Computed values

We ran mBEEF on the (100) AuNb$_4$ surface in C2/m, monoclinic (film thickness 20.2 Å) (remark: doubtful: it includes the strain energy of another functional's geometry) and found that its γ$_{surf}$ is 3.2 J m-2.

We ran HSE06 on the (010) ordered CdS$_{0.25}$Se$_{0.75}$ surface in C2/m, monoclinic (film thickness 5.9 Å) (remark: doubtful: it includes the strain energy of another functional's geometry) and found that its γ$_{surf}$ is 0.7 J m-2.

We ran PET-OMAD-S (machine-learned potential) on the (110) surface of Pd2Ag2Al in I4/mmm (4.1 Å film) and found that its γ$_{surf}$ is 1.4 J m-2.

When the (10-10) surface of La3AuAl3Si2 in P-62m (18.7 Å film) is calculated with r²SCAN+SOC (remark: doubtful: it includes the strain energy of another functional's geometry), the γ$_{surf}$ is 0.9 J m-2.

We ran vdW-DF2 on the (110) AsNbP$_2$Ta$_2$ surface in Amm2, orthorhombic (film thickness 9.5 Å) (remark: doubtful: it includes the strain energy of another functional's geometry) and found that its γ$_{surf}$ is 2.0 J m-2.

We ran GAM on the (11$\bar{2}$0) surface of TiGe$_2$ (titanium digermanide) in P6$_2$22, hexagonal (film thickness 10.6 Å) (remark: doubtful: it includes the strain energy of another functional's geometry) and found that its γ$_{surf}$ is 1.8 J m-2.

When the (100) Ag$_2$CuSe$_4$Sn surface in I$\bar{4}$, tetragonal (film thickness 8.8 Å) is calculated with MACE-MPA-0 (machine-learned potential), the γ$_{surf}$ is 0.4 J m-2.

When the (311) Co$_3$V surface in Pm$\bar{3}$m, cubic (film thickness 6.3 Å) is calculated with r2SCAN (remark: doubtful: the reference from which the result counts may be unsound), the γ$_{surf}$ is 2.6 J m-2.

When the (001) Pt$_4$Sn surface in Imma, orthorhombic (film thickness 22.0 Å) is calculated with rMS-RPBEl (remark: doubtful: it includes the strain energy of another functional's geometry), the γ$_{surf}$ is 1.7 J m-2.

We ran MACE-MPA-0 (machine-learned potential) on the (001) CrO$_4$U surface in P2$_1$/c, monoclinic (film thickness 8.0 Å) and found that its γ$_{surf}$ is 0.7 J m-2.

When the (010) Co$_3$Si surface in Cmcm, orthorhombic (film thickness 3.7 Å) is calculated with r²SCAN+SOC (remark: doubtful: it includes the strain energy of another functional's geometry), the γ$_{surf}$ is 2.2 J m-2.

We ran PBEsol on the (101) alpha-copper(I) tetrabromoaluminate surface (film thickness 5.0 Å) and found that its γ$_{surf}$ is 0.1 J m-2.